DFT results

1. In2Mg3Si3O12 in Pnma, #62, ion: Cu, by: interstitial, directions: 1: r2SCAN (on a learned potential's structures, which DFT didn't relax again where its forces were small, with any size correction from that potential's own relaxations) migration barrier for interstitial Cu along the easiest path 2.42 eV
2. potassium vanadium oxide (K2V3O8) in P4bm, #100, ion: Cu, by: interstitial, directions: 1: r2SCAN+U (on a learned potential's structures, which DFT didn't relax again where its forces were small, with any size correction from that potential's own relaxations) migration barrier for interstitial Cu along the easiest path 1.13 eV